Calculated properties

- PdTe5 (C2/m), -2% biaxial strain in the (001) plane: HSE06 theoretical band gap 0.00 eV
- MnRh2Cd4 (P4/mmm): HSE06 theoretical band gap 0.00 eV
- Ca4Bi4O8IBr3 (Cm), -1.5% biaxial strain in the (010) plane: vdW-DF-C09 theoretical band gap 2.97 eV
- alpha′-Ag3In (Pm-3m, #221), [111] axis strained by +3.6%, remaining dimensions unchanged: HSE06 theoretical band gap 0.00 eV
- double perovskite barium erbium niobate: MVS theoretical band gap 0.83 eV
- Ga5NPAs3 (Cm): HSE06 theoretical band gap 0.70 eV
- Ta7Fe (I4/mmm, #139): r2SCAN theoretical band gap 0.00 eV
- AgFeRh4Al2 (P4/mmm, #123): LDA theoretical band gap 0.00 eV
- NiVO4 (P2/c, #13), pressure: 3 GPa: r2SCAN theoretical band gap 0.00 eV
- CoRh3Cu4Al8 (Imm2, #44), -0.75% (001) biaxial strain: HSE06 theoretical band gap 0.00 eV
- BiP (R-3m), at 0.5 GPa: HSE06 theoretical band gap 0.00 eV
- Y2In3GaN6 (P4mm, #99), pressure: 5 GPa: r2SCAN theoretical band gap 0.00 eV